DFT results

Calculations on SnSi$_2$C$_3$ [P3m1] with PBEsol yield a lattice constant a of 3.245 Å and a lattice constant c of 7.996 Å.

With PBEsol, we obtain for AlGaSr [P-6m2] a lattice constant a of 4.367 Å and a lattice constant c of 4.721 Å.

With r2SCAN, we obtain for P at the Si position (next to 1 Ge and 3 Sn) in Si$_2$GeSn [R3m] (substitution level 1/14) a lattice constant a of 4.088 Å, a lattice constant c of 20.05 Å, a mean distance from the doped site to its 4 nearest neighbours of 2.522 Å and a change in volume per atom of -0.373 %.

With r2SCAN, we obtain for O at the N position in Li$_5$NCl$_2$ [R-3m] (substitution level 1/4) a lattice constant a of 3.619 Å.

Calculations on Nb at the W position (site 2 of 2) in MoW$_2$TaP$_4$ [Pmm2] (doped with 25% niobium) with PBE yield a lattice constant a of 3.272 Å, a lattice constant b of 6.500 Å, a lattice constant c of 5.664 Å, a mean distance from the doped site to its 6 nearest neighbours of 2.512 Å and a change in volume per atom of 1.079 %.

With r2SCAN+D3(BJ), we obtain for Cl substituting for S (site 3 of 4) in InGa3S4 [P3m1] (1 in 16) a lattice constant a of 3.623 Å, a lattice constant c of 16.03 Å, a mean distance from the doped site to its 3 nearest neighbours of 2.727 Å and a change in volume per atom of 0.186 %.

Calculations on InAs [I-4m2] (-3% biaxial strain in the (001) plane) with PBEsol yield a lattice constant a of 4.175 Å and a lattice constant c of 6.288 Å.

Calculations on SnGeO$_4$ [P-42$_1$m] with PBE yield a lattice constant a of 4.652 Å, a lattice constant c of 6.151 Å, a density of 6.371 g/cm³, a mean distance to the nearest neighbour of 1.946 Å and a shortest distance between two atoms of 1.923 Å.